Relaxed structures from a DFT study of these cases:
- C on O's site with added F near the interface of amorphous Al2O3 on amorphous InGaZnO4
- C on O's site near the interface of amorphous Al2O3 on amorphous InGaZnO4

They can include metastable forms and reference structures, such as a clean host or a free molecule. Learned potentials proposed many of the starting structures, and made any amorphous part.

A periodic cell (Al52CFGa20In20O157Zn20, charge +4, net moment 1 μB), relaxed in HSE06:
271
Lattice="11 0 0 0 11 0 0 0 25.6374" pbc="T T T"
O 7.551 9.457 0.238
O 0.251 9.905 0.234
Ga 8.31 3.755 0.29
In 2.602 3.936 0.506
Zn 6.945 0.235 0.698
Zn 3.552 0.537 0.698
O 5.679 7.186 0.657
In 9.39 9.073 1.012
Ga 5.691 5.302 1.055
O 9.002 5.293 1.147
In 3.572 7.492 1.084
O 5.838 3.233 1.169
In 10.957 6.131 1.153
O 1.395 7.709 1.151
O 3.842 5.37 1.363
O 9.103 2.651 1.572
Zn 0.003 2.902 1.612
O 0.416 0.968 1.735
O 3.095 2.191 1.721
O 3.284 9.892 1.724
Zn 1.42 9.642 1.815
O 0.934 4.472 2.224
O 5.776 0.29 2.389
O 8.731 10.609 2.418
Ga 5.663 2.119 2.541
O 9.64 7.555 2.518
O 6.383 5.587 2.857
Zn 8.424 5.882 2.926
Ga 10.296 0.331 3.01
O 4.273 7.73 3.09
Zn 8.723 2.905 3.399
Ga 2.796 2.048 3.503
O 0.333 9.754 3.468
In 4.234 9.913 3.551
O 7.052 2.14 3.796
O 1.027 6.731 3.781
O 4.548 2.733 3.915
Zn 4.944 4.728 3.918
Ga 10.705 8.001 3.95
Ga 1.374 4.902 3.978
In 7.331 10.933 4.075
In 6.019 7.363 4.233
Zn 2.856 7.15 4.256
O 10.011 1.484 4.414
O 9.381 4.435 4.357
O 2.923 0.472 4.469
O 1.606 3.029 4.472
O 5.984 9.415 4.502
O 3.191 5.218 4.617
O 7.937 6.911 4.89
Zn 1.494 10.139 4.98
O 2.928 8.87 5.133
Ga 5.823 2.48 5.411
Zn 10.777 3.205 5.385
O 8.703 10.07 5.435
O 6.186 4.311 5.5
O 10.637 8.177 5.763
O 6.643 0.933 5.915
In 8.22 5.065 5.926
O 0.822 4.898 5.962
O 5.107 6.911 6.11
In 9.771 0.551 6.36
In 2.727 4.002 6.358
In 8.622 8.253 6.495
Zn 2.905 0.92 6.565
O 4.276 2.418 6.578
Zn 0.259 6.562 6.693
O 0.756 10.757 6.668
In 3.858 8.315 6.902
O 9.862 2.589 7.035
Zn 5.678 5.418 7.253
O 9.345 6.354 7.322
O 4.163 10.468 7.285
O 1.812 2.433 7.404
O 1.727 7.686 7.591
In 6.434 10.792 7.58
O 7.439 4.425 7.776
O 7.071 8.798 7.794
Ga 0.798 9.294 7.782
O 3.982 4.614 7.983
O 8.5 0.438 8.074
Ga 4.492 2.638 8.449
In 8.132 2.559 8.446
O 6.142 1.811 8.605
In 0.301 3.007 8.673
O 10.164 9.115 8.652
Zn 8.567 5.536 8.967
O 4.131 8.311 9.011
Ga 3.898 10.238 9.131
O 1.976 9.806 9.228
O 5.887 6.117 9.308
O 3.465 1.208 9.474
O 9.532 3.846 9.568
Zn 2.225 7.686 9.578
In 6.263 8.123 9.624
O 5.726 10.282 9.736
O 10.92 1.279 9.81
Ga 4.347 5.274 9.754
In 9.397 10.913 9.886
Zn 1.58 0.476 9.999
O 1.727 3.858 10.085
Ga 10.015 7.957 10.115
O 4.533 3.481 10.199
O 8.388 7.061 10.213
O 0.502 6.937 10.347
Zn 6.252 1.091 10.46
O 8.147 1.516 10.524
Ga 2.978 2.701 10.815
O 3.196 6.333 10.795
O 9.787 9.416 11.292
In 1.093 5.308 11.497
In 9.291 2.9 11.554
O 2.177 1.282 11.767
O 3.172 9.295 11.807
Zn 7.86 6.392 12.014
Ga 4.064 7.55 11.985
O 5.857 7.955 11.979
Zn 3.849 0.029 12.099
O 5.308 1.258 12.078
O 0.004 3.68 12.286
O 8.151 4.545 12.362
O 5.198 5.145 12.44
O 3.48 3.678 12.684
O 9.974 1.198 12.856
C 4.612 4.228 12.924
Ga 0.775 1.128 13.031
Ga 9.778 8.972 13.092
O 8.231 7.894 13.208
O 0.457 8.153 13.37
Ga 2.161 9.012 13.402
O 3.187 7.335 13.525
O 0.896 5.511 13.589
Ga 6.086 1.247 13.702
Ga 6.558 8.552 13.714
O 7.583 2.302 13.909
O 1.33 10.643 13.935
F 3.783 0.628 13.974
Al 7.991 4.053 14.031
Al 0.199 3.966 14.092
Zn 3.135 2.389 14.19
O 6.416 10.391 14.198
O 1.188 2.454 14.267
Al 0.635 6.881 14.623
O 9.507 9.96 14.581
In 9.212 1.047 14.848
O 9.557 3.814 14.804
O 7.385 5.473 14.939
O 3.01 9.181 15.122
O 5.756 7.664 15.2
Al 3.577 7.474 15.367
O 5.504 1.518 15.524
O 4.104 5.723 15.454
O 10.127 7.16 15.476
Al 1.893 10.393 15.714
O 3.194 3.343 15.847
Al 5.791 5.755 15.815
O 1.913 6.751 15.777
Al 6.251 10.953 15.939
O 0.775 4.217 15.965
Al 8.555 6.478 16.034
Al 9.827 8.926 15.993
Al 2.513 5.051 16.095
Al 1.279 2.46 16.201
O 2.208 0.992 16.308
O 10.508 1.897 16.343
O 7.925 0.269 16.36
O 8.202 8.25 16.359
O 0.415 9.624 16.432
Al 4.714 2.756 16.564
Al 9.773 3.541 16.693
O 5.806 4.122 16.71
O 5.495 9.711 16.849
Al 6.531 8.224 16.954
O 8.932 5.117 17.113
O 8.089 2.793 17.242
O 6.729 6.392 17.291
O 3.931 7.646 17.313
Al 7.313 4.334 17.605
O 2.697 10.155 17.689
Al 7.94 1.169 17.888
O 2.522 5.167 17.866
Al 4.145 9.274 17.898
O 4.268 1.938 18.012
O 1.508 2.568 18.083
Al 2.614 1.014 18.209
Al 0.949 9.563 18.156
Al 2.726 6.841 18.367
O 10.317 3.497 18.493
O 6.469 0.533 18.628
O 1.377 7.922 18.592
Al 1.182 4.306 18.713
O 6.751 8.466 18.725
O 10.215 9.091 18.686
Al 10.901 1.808 18.836
O 0.885 0.221 18.88
O 9.359 0.847 18.851
O 0.128 5.72 18.922
Al 7.229 6.769 19.171
O 7.489 4.734 19.31
Al 9.47 5.031 19.272
O 8.962 6.802 19.326
Al 10.706 7.42 19.326
Al 5.107 1.48 19.541
O 4.549 9.318 19.652
Al 9.492 10.303 19.731
Al 6.377 9.927 19.829
O 3.334 0.836 19.93
O 3.474 6.711 19.965
O 5.96 6.357 20.342
O 1.914 4.228 20.382
O 0.487 1.922 20.538
O 6.002 2.783 20.476
O 7.986 10.178 20.529
Al 0.998 0.183 20.793
Al 6.152 4.602 20.817
Al 4.86 7.733 20.761
O 5.585 0.325 20.897
O 2.049 9.724 20.867
O 9.79 4.673 20.979
O 0.103 7.442 21.048
Al 3.751 10.406 20.999
Al 2.974 5.471 21.104
O 10.442 10.409 21.153
Al 1.349 3.009 21.547
O 6.223 8.755 21.451
O 4.396 4.559 21.668
Al 6.615 1.642 21.848
Al 1.656 8.153 21.801
Al 0.075 5.763 21.862
O 3.631 8.263 22.012
O 1.85 6.284 22.186
Al 7.596 9.607 22.16
O 8.27 2.341 22.276
O 7.192 4.85 22.314
Al 8.87 4.189 22.422
O 2.719 2.443 22.549
O 1.03 0.446 22.591
O 0.487 4.006 22.673
O 3.883 10.92 22.785
Al 4.166 3.359 22.949
Al 10.613 10.234 22.924
O 7 0.097 23.026
O 9.063 9.07 23.017
O 9.784 5.915 23.117
O 5.616 2.371 23.153
Al 2.498 0.84 23.35
O 0.766 8.838 23.299
O 5.037 6.456 23.611
Al 4.15 7.922 23.647
Al 6.585 5.764 23.715
Al 9.286 7.45 23.77
Al 5.365 10.836 23.762
Al 8.707 1.714 23.887
O 10.005 0.535 24.212
O 9.336 3.533 24.223
O 7.588 7.159 24.207
O 5.368 9.128 24.252
Al 0.119 3.935 24.353
O 4.081 3.474 24.714
O 2.845 8.064 24.801
O 2.16 0.518 25.005
Al 5.728 2.626 25.033
Al 1.049 8.384 25.023
O 6.717 4.626 25.116
O 7.506 1.956 25.192
O 10.275 7.642 25.241
Al 6.546 8.207 25.195
O 5.207 0.8 25.265
O 1.019 5.129 25.258
O 0.623 2.576 25.351
Al 0.447 0.745 25.497

A periodic cell (Al52CGa20In20O157Zn20, charge +6), relaxed in r2SCAN:
270
Lattice="11 0 0 0 11 0 0 0 25.6374" pbc="T T T"
Ga 8.327 3.741 0.277
O 7.547 9.482 0.259
O 0.269 9.929 0.292
In 2.632 3.953 0.508
O 5.662 7.178 0.627
Zn 3.586 0.453 0.684
Zn 6.984 0.273 0.752
Ga 5.742 5.306 1.047
In 9.388 9.091 1.034
O 9.015 5.296 1.111
In 10.961 6.152 1.142
In 3.587 7.502 1.132
O 5.89 3.266 1.159
O 1.408 7.712 1.196
O 3.892 5.34 1.495
O 9.132 2.642 1.58
Zn 0.009 2.958 1.642
O 3.254 2.155 1.718
O 3.259 9.848 1.744
O 0.478 1.024 1.79
Zn 1.391 9.614 1.894
O 0.967 4.522 2.211
O 5.699 0.29 2.41
O 8.669 10.681 2.406
Ga 5.452 2.137 2.473
O 9.573 7.578 2.568
O 6.425 5.661 2.854
Zn 8.421 5.884 2.881
Ga 10.248 0.414 2.972
O 4.293 7.75 3.163
Zn 8.597 2.974 3.356
Ga 2.736 2.078 3.472
O 0.225 9.79 3.494
In 4.219 9.954 3.58
O 6.927 2.199 3.703
Zn 4.833 4.851 3.756
O 0.938 6.793 3.848
O 4.456 2.855 3.905
Ga 1.314 4.96 3.981
Ga 10.596 8.049 4.036
In 7.289 0.027 4.075
O 9.319 4.491 4.305
Zn 2.782 7.225 4.25
In 6.051 7.43 4.303
O 9.898 1.516 4.403
O 1.532 3.06 4.409
O 2.893 0.522 4.467
O 3.13 5.298 4.629
O 5.933 9.525 4.664
Zn 1.442 10.243 4.934
O 7.952 7.027 5.021
O 2.847 8.934 5.145
Ga 5.794 2.613 5.321
Zn 10.71 3.214 5.316
O 6.13 4.439 5.439
O 8.54 10.087 5.568
O 6.788 1.191 5.948
O 0.742 4.888 5.948
In 8.182 5.107 5.921
O 10.62 8.25 5.886
O 5.132 6.982 6.182
In 9.7 0.597 6.348
In 2.688 3.999 6.297
O 4.252 2.421 6.516
Zn 2.838 0.949 6.557
O 0.696 10.804 6.645
Zn 0.202 6.525 6.71
In 8.582 8.294 6.689
In 3.788 8.321 6.896
O 9.745 2.66 6.977
Zn 5.632 5.431 7.223
O 1.68 2.437 7.26
O 4.202 10.491 7.261
O 9.311 6.348 7.397
In 6.403 10.837 7.394
O 1.695 7.638 7.575
Ga 0.67 9.216 7.591
O 7.339 4.446 7.774
O 3.967 4.557 7.985
O 7.023 8.951 8.044
O 8.442 0.488 8.1
Ga 4.462 2.644 8.379
In 8.021 2.571 8.396
In 0.191 3.02 8.561
O 10.07 9.091 8.586
O 6.058 1.756 8.653
Zn 8.452 5.523 9.006
O 4.064 8.329 9.021
O 1.884 9.805 9.115
Ga 3.776 10.282 9.071
O 3.291 1.288 9.232
O 5.843 6.103 9.368
O 9.425 3.813 9.563
Zn 2.172 7.714 9.556
Ga 4.298 5.232 9.734
In 6.138 8.129 9.745
O 10.768 1.346 9.858
O 1.63 3.889 9.931
In 9.251 10.899 9.906
Zn 1.345 0.365 9.957
Ga 9.999 7.956 10.075
O 8.385 7.053 10.239
O 5.283 10.386 10.206
O 4.432 3.451 10.296
O 0.496 6.957 10.339
Zn 6.08 1.21 10.545
Ga 2.8 2.609 10.556
O 7.993 1.441 10.693
O 3.165 6.26 10.824
O 9.843 9.426 11.27
In 1.048 5.272 11.434
In 9.381 2.796 11.497
O 2.18 1.208 11.612
O 3.069 9.232 11.761
Zn 3.981 10.866 11.79
Ga 3.987 7.549 11.941
O 5.804 7.888 11.973
Zn 8.104 6.361 12.051
O 5.017 1.378 12.266
O 0.171 3.482 12.27
O 8.316 4.515 12.348
O 3.191 3.99 12.823
O 10.056 1.086 12.867
C 4.31 4.286 12.938
Ga 0.864 1.253 12.954
O 5.429 4.561 13.037
Ga 9.806 9.067 13.089
O 8.276 7.938 13.173
Ga 2.253 9.065 13.444
O 0.662 5.57 13.494
O 3.219 7.312 13.532
O 0.525 8.327 13.474
Ga 6.192 1.224 13.601
Ga 6.562 8.49 13.662
O 7.591 2.3 13.92
O 1.851 10.902 13.94
Al 8.075 4.041 14.012
Al 0.279 3.933 14.081
O 6.354 10.358 14.088
O 1.337 2.447 14.279
Zn 3.182 1.511 14.564
Al 0.655 6.914 14.596
O 9.565 9.995 14.629
O 9.622 3.657 14.777
In 9.292 1.09 14.877
O 7.484 5.492 14.88
O 3.15 9.176 15.14
O 5.786 7.637 15.166
O 5.16 1.385 15.29
O 4.171 5.679 15.445
Al 3.653 7.432 15.366
O 10.176 7.174 15.498
O 1.966 6.715 15.707
O 3.2 3.303 15.797
Al 5.873 5.726 15.758
Al 6.161 10.905 15.828
O 0.801 4.227 15.932
Al 2.027 10.306 15.865
Al 8.605 6.486 16.044
Al 9.884 8.92 16.021
Al 2.561 5.025 16.078
O 7.794 0.363 16.247
Al 1.38 2.493 16.195
O 2.324 0.976 16.299
O 8.236 8.27 16.347
O 10.622 1.863 16.4
O 0.495 9.61 16.433
Al 4.708 2.778 16.525
O 5.913 4.046 16.588
Al 9.85 3.522 16.694
O 5.508 9.682 16.824
Al 6.574 8.211 16.948
O 8.984 5.085 17.064
O 8.164 2.757 17.237
O 6.781 6.364 17.245
O 3.969 7.608 17.315
Al 7.377 4.294 17.579
O 2.753 10.128 17.671
Al 7.937 1.128 17.857
O 2.567 5.144 17.851
Al 4.199 9.227 17.928
O 4.355 1.916 17.975
O 1.588 2.561 18.067
Al 0.986 9.539 18.195
Al 2.68 1.027 18.258
Al 2.776 6.806 18.393
O 10.374 3.482 18.488
O 6.5 0.481 18.639
O 1.426 7.898 18.587
Al 1.233 4.287 18.732
O 6.778 8.443 18.714
O 10.25 9.072 18.663
O 9.388 0.781 18.779
Al 10.928 1.775 18.779
O 0.95 0.217 18.852
O 0.174 5.702 18.92
Al 7.264 6.742 19.167
O 7.532 4.716 19.279
Al 9.515 5.007 19.282
O 9.001 6.784 19.294
Al 10.745 7.395 19.324
Al 5.17 1.456 19.546
O 4.583 9.292 19.67
Al 9.506 10.272 19.726
Al 6.408 9.898 19.85
O 3.403 0.826 19.927
O 3.505 6.694 19.996
O 5.992 6.333 20.328
O 1.951 4.211 20.393
O 0.51 1.917 20.498
O 6.055 2.763 20.468
O 8.015 10.151 20.542
Al 1.012 0.187 20.792
Al 6.18 4.581 20.817
Al 4.896 7.701 20.806
O 2.065 9.729 20.843
O 5.626 0.301 20.916
O 9.823 4.673 20.988
O 0.131 7.443 21.049
Al 3.783 10.377 21.029
Al 3.001 5.453 21.134
O 10.467 10.4 21.142
O 6.263 8.723 21.469
Al 1.357 2.99 21.551
O 4.434 4.536 21.66
Al 1.68 8.162 21.811
Al 6.655 1.625 21.858
Al 0.104 5.766 21.887
O 3.65 8.31 22.02
O 1.882 6.289 22.206
Al 7.627 9.593 22.184
O 8.308 2.328 22.28
O 7.227 4.845 22.303
Al 8.9 4.174 22.43
O 1.049 0.466 22.582
O 2.741 2.441 22.552
O 0.513 3.999 22.68
O 3.908 10.929 22.803
Al 4.191 3.351 22.949
Al 10.639 10.243 22.929
O 7.039 0.091 23.048
O 9.104 9.076 23.035
O 9.815 5.918 23.14
O 5.643 2.361 23.156
O 0.806 8.861 23.315
Al 2.517 0.844 23.359
O 5.055 6.47 23.53
Al 6.606 5.78 23.688
Al 4.161 7.933 23.66
Al 9.306 7.452 23.79
Al 5.396 10.848 23.785
Al 8.741 1.7 23.897
O 10.051 0.541 24.238
O 9.375 3.522 24.23
O 7.601 7.177 24.214
O 5.375 9.139 24.267
Al 0.155 3.95 24.366
O 4.112 3.504 24.715
O 2.862 8.055 24.828
O 2.179 0.513 25.016
Al 5.76 2.647 25.029
Al 1.075 8.407 25.048
O 6.74 4.634 25.083
O 7.535 1.962 25.2
O 1.06 5.168 25.244
Al 6.559 8.225 25.207
O 5.237 0.815 25.29
O 10.296 7.665 25.263
O 0.681 2.606 25.393
Al 0.482 0.764 25.535

A periodic cell (Al52CGa20In20O157Zn20, charge +4), relaxed in r2SCAN:
270
Lattice="11 0 0 0 11 0 0 0 25.6374" pbc="T T T"
O 7.534 9.484 0.24
Ga 8.289 3.755 0.294
O 0.249 9.92 0.25
In 2.582 3.939 0.523
Zn 6.932 0.264 0.699
Zn 3.534 0.516 0.688
O 5.666 7.195 0.666
In 9.379 9.087 1.024
Ga 5.686 5.31 1.065
O 8.977 5.299 1.148
In 3.558 7.508 1.111
O 5.821 3.246 1.164
In 10.942 6.14 1.16
O 1.378 7.72 1.161
O 3.834 5.373 1.4
O 9.092 2.638 1.569
Zn 10.985 2.913 1.637
O 3.127 2.167 1.731
O 3.28 9.871 1.72
O 0.429 0.985 1.757
Zn 1.41 9.637 1.841
O 0.941 4.473 2.221
O 5.762 0.282 2.398
O 8.734 10.624 2.43
Ga 5.606 2.123 2.53
O 9.625 7.55 2.532
O 6.392 5.597 2.867
Zn 8.413 5.882 2.937
Ga 10.306 0.342 3.032
O 4.286 7.741 3.133
Zn 8.709 2.926 3.396
Ga 2.779 2.03 3.515
O 0.327 9.753 3.492
In 4.238 9.925 3.569
O 7.027 2.171 3.761
O 1.035 6.742 3.78
O 4.523 2.754 3.929
Zn 4.938 4.755 3.905
Ga 1.368 4.909 3.986
Ga 10.685 7.992 3.975
In 7.347 10.96 4.086
O 9.389 4.45 4.349
Zn 2.859 7.161 4.304
In 6.03 7.384 4.297
O 9.991 1.494 4.432
O 2.91 0.456 4.49
O 1.588 3.027 4.47
O 3.193 5.227 4.626
O 5.977 9.46 4.598
O 7.961 6.942 4.931
Zn 1.483 10.102 5.017
O 2.947 8.873 5.188
Ga 5.825 2.506 5.403
Zn 10.771 3.211 5.406
O 6.177 4.338 5.507
O 8.71 10.063 5.471
O 10.67 8.18 5.788
O 6.75 1.017 5.925
In 8.227 5.075 5.941
O 0.826 4.899 5.973
O 5.12 6.899 6.172
In 2.742 3.965 6.345
In 9.802 0.547 6.392
Zn 2.892 0.865 6.621
O 4.289 2.358 6.574
In 8.661 8.273 6.588
Zn 0.297 6.567 6.722
O 0.813 10.753 6.723
In 3.874 8.317 6.97
O 9.886 2.582 7.059
Zn 5.681 5.386 7.292
O 9.371 6.346 7.346
O 1.829 2.4 7.398
O 4.21 10.46 7.423
In 6.422 10.806 7.518
O 1.75 7.678 7.644
O 7.444 4.408 7.799
O 7.035 8.838 7.861
Ga 0.831 9.296 7.861
O 3.991 4.528 8.008
O 8.491 0.415 8.093
In 8.125 2.534 8.445
Ga 4.438 2.557 8.472
O 6.109 1.714 8.622
O 10.146 9.085 8.631
In 0.361 2.973 8.723
Zn 8.603 5.512 8.981
O 4.147 8.293 9.073
O 5.871 6.054 9.343
O 1.968 9.764 9.349
Ga 3.907 10.224 9.314
O 3.455 1.175 9.507
O 9.566 3.846 9.565
Zn 2.267 7.669 9.655
In 6.251 8.073 9.667
O 10.903 1.24 9.828
Ga 4.337 5.168 9.772
In 9.345 10.911 9.928
Zn 1.571 0.43 10.15
O 1.831 3.782 10.119
Ga 10.038 7.942 10.12
O 8.382 7.086 10.157
O 5.657 10.208 10.171
O 4.612 3.399 10.259
O 0.526 6.926 10.374
Zn 6.164 1.202 10.525
O 8.086 1.558 10.538
O 3.195 6.228 10.825
Ga 3.07 2.603 10.975
O 9.813 9.411 11.299
In 9.299 2.925 11.529
In 1.168 5.257 11.491
O 2.105 1.273 11.81
O 3.482 9.169 11.848
Zn 7.783 6.42 11.924
O 5.961 7.65 12.025
Ga 4.141 7.233 12.118
O 5.184 1.233 12.168
Zn 4.993 10.315 12.232
O 0.007 3.684 12.297
O 8.157 4.605 12.298
O 9.925 1.183 12.84
O 3.436 3.522 12.791
O 5.03 5.112 12.752
Ga 0.734 1.158 13.019
C 4.676 3.966 13.004
Ga 9.828 9.002 13.109
O 8.352 7.832 13.212
Ga 2.334 9.093 13.341
O 0.56 8.292 13.397
Ga 5.804 2.339 13.482
O 0.903 5.562 13.589
O 3.158 7.304 13.6
Ga 6.655 8.328 13.744
O 7.549 2.505 13.926
O 6.146 10.1 13.886
O 1.578 10.766 13.925
Al 8.073 4.209 13.993
Al 0.234 4.008 14.086
Zn 3.096 2.005 14.278
O 1.167 2.468 14.273
Al 0.702 6.964 14.596
O 9.516 10.006 14.602
In 9.121 1.116 14.801
O 9.59 3.855 14.783
O 7.427 5.573 14.92
O 5.052 1.517 15.123
O 3.15 9.243 15.105
O 5.755 7.613 15.233
Al 3.6 7.491 15.409
O 4.102 5.739 15.537
O 10.177 7.201 15.473
Al 5.999 10.935 15.468
Al 1.961 10.387 15.717
O 3.11 3.381 15.799
Al 5.804 5.767 15.807
O 1.916 6.807 15.823
O 0.732 4.248 15.995
Al 8.605 6.512 16.03
Al 9.864 8.947 16.003
O 7.594 0.419 16.091
Al 2.49 5.081 16.096
O 2.3 1.035 16.189
Al 1.291 2.494 16.165
O 10.509 1.891 16.332
O 8.208 8.28 16.328
O 0.471 9.64 16.39
Al 4.627 2.797 16.471
O 5.845 4.065 16.586
Al 9.802 3.567 16.665
O 5.486 9.799 16.715
Al 6.525 8.285 16.905
O 8.928 5.126 17.098
O 8.102 2.782 17.199
O 6.712 6.396 17.299
O 3.946 7.705 17.324
Al 7.313 4.313 17.573
O 2.709 10.205 17.639
Al 7.834 1.124 17.736
O 4.311 1.936 17.927
O 2.517 5.184 17.873
Al 4.187 9.349 17.853
O 1.513 2.558 18.037
Al 0.955 9.573 18.126
Al 2.633 1.053 18.181
Al 2.733 6.87 18.353
O 10.313 3.498 18.473
O 6.458 0.518 18.646
O 1.377 7.946 18.588
O 10.191 9.088 18.594
O 9.303 0.775 18.676
Al 10.85 1.784 18.745
Al 1.159 4.312 18.689
O 6.725 8.518 18.674
O 0.873 0.225 18.834
O 0.1 5.734 18.882
Al 7.197 6.797 19.119
Al 9.442 5.041 19.246
O 7.474 4.723 19.28
O 8.932 6.825 19.298
Al 10.691 7.429 19.292
Al 5.122 1.505 19.506
O 4.534 9.358 19.628
Al 9.451 10.292 19.665
Al 6.361 9.96 19.814
O 3.342 0.889 19.882
O 3.452 6.728 19.962
O 5.945 6.38 20.308
O 1.876 4.228 20.365
O 0.432 1.926 20.474
O 5.992 2.802 20.457
O 7.972 10.186 20.519
Al 4.832 7.75 20.75
Al 0.96 0.197 20.752
Al 6.142 4.623 20.792
O 2.049 9.764 20.844
O 5.557 0.351 20.896
O 9.77 4.696 20.956
O 0.091 7.467 21.018
Al 3.748 10.462 20.973
Al 2.945 5.472 21.086
O 10.419 10.396 21.092
O 6.197 8.768 21.437
Al 1.292 3.001 21.519
O 4.378 4.572 21.645
Al 6.595 1.66 21.841
Al 0.051 5.784 21.846
Al 1.65 8.175 21.783
O 3.604 8.265 22.011
O 1.822 6.287 22.176
Al 7.575 9.616 22.151
O 8.258 2.349 22.269
O 7.179 4.866 22.296
Al 8.861 4.2 22.41
O 2.687 2.457 22.52
O 0.99 0.479 22.552
O 0.437 3.994 22.661
O 3.857 10.938 22.774
Al 4.133 3.378 22.934
Al 10.589 10.247 22.888
O 6.976 0.105 23.022
O 9.049 9.083 23.003
O 5.596 2.398 23.143
O 9.764 5.934 23.105
Al 2.463 0.855 23.329
O 0.758 8.866 23.284
O 5.011 6.448 23.604
Al 4.126 7.918 23.646
Al 6.568 5.771 23.705
Al 9.263 7.463 23.769
Al 5.338 10.838 23.761
Al 8.694 1.722 23.886
O 9.995 0.541 24.208
O 9.317 3.542 24.228
O 7.565 7.174 24.209
O 5.344 9.13 24.251
Al 0.104 3.942 24.354
O 4.047 3.483 24.706
O 2.825 8.069 24.803
O 2.14 0.524 24.99
Al 5.702 2.645 25.024
Al 1.035 8.401 25.018
O 6.698 4.629 25.104
O 7.484 1.961 25.19
O 1.003 5.152 25.245
O 10.259 7.658 25.237
Al 6.529 8.225 25.206
O 5.184 0.811 25.262
O 0.614 2.588 25.367
Al 0.434 0.753 25.509
